Computed values

r²SCAN+U ΔSCF, scaled to measurement gives rhombohedral CaMgS2 (space group R-3m) an estimated energy of the first Ce³⁺ 4f–5d absorption band of 2.69 eV.
r2SCAN predicts that NiV3O6 (space group R3) has an enthalpy of formation of -2.4 eV/atom.
r2SCAN gives the (051) orthorhombic Ni3GaGe4Si surface (space group Imm2) (without spin polarization) a surface energy per unit area of 1.0 J/m2.
r2SCAN gives WZnB (space group Cmcm) a shear elastic modulus of 95 GPa and a Young modulus of 246 GPa.
r2SCAN predicts that rhombohedral NbVC2 (space group R-3m) (remark: the magnetic order is undecided) has a magnetization M of 0.0 Bohr magnetons per atom.
evGW0 gives monoclinic Cs2InGaTeS3 (space group Cm) a calculated E_g of 4.3 eV.
r2SCAN predicts that cubic Cd2Sb2O7 (space group Fd-3m) has a mass per unit volume of 7.06 g/cm³, a decomposition energy (negative if stable) of -56 meV per atom and an atomization energy per atom of 4.01 eV/atom.
vdW-DF-cx gives ScO(OH) (space group R-3m) a mass per unit volume of 3.37 g/cm³ and a decomposition energy (negative if stable) of 64 meV per atom. As measured, ScO(OH) (orthorhombic, Cmcm) has a density of 3020 kg/m³.
r²SCAN+rVV10 gives tetragonal TbYAs2 (space group P4/mmm) an average volume per atom of 24 Å³/atom.
r²SCAN+rVV10 gives rhombohedral B2SO6 (space group R32) a magnetization M of 0.0 Bohr magnetons per atom.
HSE06 predicts that Al8V7O24(PO4) (space group P1) has an average volume per atom of 11 Å³/atom.
r²SCAN+rVV10 predicts that trigonal Tl6W2TeO18 (space group P321) has a shear elastic modulus of 35 GPa and a Young modulus of 97 GPa.